Calculated properties

compound, space group, case, method, remark, result
monoclinic BaSrIn4O8 (barium strontium indium oxide), "Pm, no. 6", -, AK13, -, harmonic mean of the directional hole effective masses 1.750 m0
cubic Au-In compound AuIn2, "Fm-3m, no. 225", "uniaxial [111] strain of +1.6%, laterally clamped", HSE, -, D(E) averaged from about 0.2 eV below to about 0.2 eV above E_F 0.310 states/eV per atom; avg. Fermi velocity v_F 13.66 10⁵ m/s; strain-induced change in total energy 1.031 meV per atom; applied uniaxial stress (σ > 0 for tension) 0.623 GPa
tetragonal LiMnSb (lithium manganese antimonide), "P4/nmm, no. 129", -, GGA-PBEsol, not the ground state, a 4.375 Å; cell length c 6.524 Å; calculated density 4.883 g/cm3; mean distance to the closest neighbouring atom 2.709 Å
rhombohedral Nb-Ru-Mo compound Nb3Ru2Mo2, "R-3m, no. 166", -, r²SCAN, -, basal-plane resistivity due to electron-phonon scattering at 300 K 38.11 micro-ohm cm; phonon contribution to the c-axis resistivity at 300 K 48.56 micro-ohm cm; λ 0.943; electron mean free path at 300 K 2.868 nm